vdW-DF-cx predicts that the (3 1 1) facet of cubic Li$_2$O in Fm$\bar{3}$m (12.6 Å film) has an EA of 1.37 eV.
PBE+D3(BJ) gives trigonal ordered TiSeS$_{0.5}$Te$_{0.5}$ in P3m1 an average volume per atom of 21.4 Å³/atom.
DFT (r2SCAN) predicts that monoclinic ordered SnS$_{0.75}$Se$_{0.75}$Te$_{0.5}$ in Pm has a density of states within about 0.4 eV of the Fermi energy of 0.140 states/eV per atom.
PBE+D3(BJ) gives the (0 1 0) facet of KNO$_3$ phase IV (10.6 Å film) an IP of 6.06 eV.
PBE0+D4 gives a 2D slab of monoclinic ordered InTe$_{0.5}$Se$_{0.25}$S$_{0.25}$ in Pm (2 layers) a theoretical bandgap energy of 2.23 eV.
rev-vdW-DF2 predicts that orthorhombic ordered Sc$_{0.8}$In$_{0.2}$N in Immm has a theoretical largest energy gap near the Fermi level of 0.614 eV and a theoretical electronic gap between occupied and empty levels of 0.614 eV.
DFT (r2SCAN) predicts that an In dopant on a Sn site in triclinic CuSnF$_6$ in P$\bar{1}$ (1 in 4) has a total spin moment m$_s$ of the cell of 5 Bohr magnetons and a largest single-site spin moment (m$_{max}$) of 0.958 Bohr magnetons.
SevenNet-l3i5 (machine-learned potential) gives a neutral O vacancy in rhombohedral Ba$_2$LaTaO$_6$ in R$\bar{3}$ (30-atom cell, from the pure elements) a formation energy E$_f$ of 6.17 eV.
DFT (r2SCAN) gives Cd substituting for Ga (next to 1 As and 3 Sb) in CuPt-ordered Ga2AsSb in R3m (1 in 14) a density of states within about 0.4 eV of the Fermi energy of 0.130 states/eV per atom.
DFT-PBE predicts that the (0 1 0) facet of monoclinic ordered Hf$_{0.5}$Ti$_{0.5}$O$_2$ in P2$_1$/m (3.6 Å film) (remark: doubtful: the cells may differ in a second way, such as a distortion that only some of them made, so their differences needn't come from the stated change) has an EA of 4.05 eV.
DFT-PBEsol gives a neutral Al vacancy (14-fold site) in Ru2CoAl3 in Cmmm (24-atom cell) (remark: doubtful) a density of states within about 0.4 eV of the Fermi energy of 0.857 states/eV per atom.
MACE-MPA-0 (machine-learned potential) predicts that a neutral Ni vacancy in epsilon-FeSi-type NiSi (32-atom cell, Si-rich) has a formation energy E$_f$ of 0.37 eV.
PBE+D3(BJ) gives a 2D slab of hexagonal NbSSe in P6$_3$mc (2 layers) (remark: doubtful) a work function Φ of 5.86 eV.
MS2 gives Ru9Hg3BC2 in P-3m1 (remark: doubtful: it includes the strain energy of another functional's geometry) an energy of mixing ΔE$_{mix}$ (reference states: Ru$_3$HgC and Ru$_3$HgB, both in space group Pm$\bar{3}$m) of -0.760 meV/atom.
DFT (LDA) predicts that rhombohedral ordered In$_{0.5}$Ga$_{0.5}$S$_{0.5}$Se$_{0.5}$ in R3m has a bulk modulus B$_0$ of 33 GPa.
DFT (r2SCAN) predicts that a P dopant on a Se site in tetragonal ordered MgSe$_{0.25}$Te$_{0.75}$ in P$\bar{4}$m2 (1 in 4) has a cell length a of 4.518 angstrom, a unit-cell parameter c of 12.37 angstrom, an avg. dopant–NN distance (4 neighbors) of 2.577 angstrom and a ΔV$_{atom}$/V$_{atom}$ of -0.306 %.
Experimentally, bulk BP (zinc blende, F-43m) has a band gap of 2.0 eV. DFT-PBE gives the (11$\bar{2}$0) facet of wurtzite BP in P6$_3$mc (4.8 Å film) a theoretical bandgap energy of 0.21 eV.
DFT (LDA) gives a Rb dopant on a K site in rhombohedral KScO$_2$ in R$\bar{3}$m (1 in 7) a cell length a of 3.174 angstrom, a unit-cell parameter c of 18.09 angstrom, an avg. dopant–NN distance (6 neighbors) of 2.690 angstrom and a ΔV$_{atom}$/V$_{atom}$ of 1.143 %.
DFT-PBEsol predicts that Nb substituting for Hf in HfO2 in P42/nmc (under -2% of biaxial strain in the (001) plane, 1 in 8) has a total spin moment m$_s$ of the cell of 1 Bohr magnetons.
DFT-PBE gives the (1 0 1) facet of epsilon-TiH$_2$ (7.6 Å film) a film thickness measured between the outermost atomic centers of 6.732 angstrom and a shortest interatomic distance of 1.875 angstrom.
SevenNet-l3i5 (machine-learned potential) predicts that a neutral Ru vacancy in trigonal RuIrCo in P3m1 (27-atom cell, from the pure elements) has a formation energy E$_f$ of 1.66 eV.
rev-vdW-DF2 gives the (11-20) surface of Cd2ZnTe3 in P3m1 (9.2 Å film) an IP of 5.46 eV.
DFT-PBEsol gives the (0 1 0) facet of orthorhombic HfRuTiN$_3$ in Imm2 (6.2 Å film) a work function Φ of 3.35 eV.
HSE06@PBE gives the (001) surface of scheelite-type PbWO4 in I41/a (8.7 Å film) an EA of 3.34 eV.
DFT-PBE gives the (1 1 0) facet of monoclinic Au$_5$Ag in C2/m (10.9 Å film) a theoretical bandgap energy of 0.00 eV.
r2SCAN+D3(BJ)-ATM gives a 2D slab of monoclinic TaWS$_4$ in Cm (1 layer) a formation energy from the elements of -1.06 eV/atom.
DFT-PBE gives monoclinic MgZn$_5$O$_6$ in Cm a cell length a of 11.98 angstrom, a unit cell dimension b of 3.289 angstrom, a unit-cell parameter c of 7.751 angstrom, a theoretical density of 5.027 g cm⁻³, a mean nearest-neighbour (NN) spacing of 1.995 angstrom and an angle β between the conventional lattice vectors a and c of 104.6 degrees.
DFT-PBE gives trigonal HfZr$_2$CN$_2$ in P3m1 a cell length a of 3.269 angstrom and a unit-cell parameter c of 7.987 angstrom.
revPBE gives the (1 0 0) facet of orthorhombic ordered Si$_{0.5}$Ge$_{0.5}$ in Pmma (15.8 Å film, hydrogen-capped) an EA of 3.55 eV.
DFT (r2SCAN) gives monoclinic Al$_5$GaN$_6$ in C2/m (remark: doubtful: it includes the strain energy of another functional's geometry) a formation energy from the elements of -1.29 eV/atom.
DFT-PBEsol predicts that neutral N in an interstitial position in tetragonal Na$_3$In in I4/mmm (32-atom cell, Na-rich) (remark: doubtful) has a formation energy E$_f$ of 0.50 eV.
Experimentally, Pd (fcc, Fm-3m) has a mean surface energy of 2.1 J/m². optB88-vdW predicts that the (0 0 1) facet of Pd (11.6 Å film) (remark: doubtful: it includes the strain energy of another functional's geometry) has a γ$_{surf}$ of 1.74 J m⁻².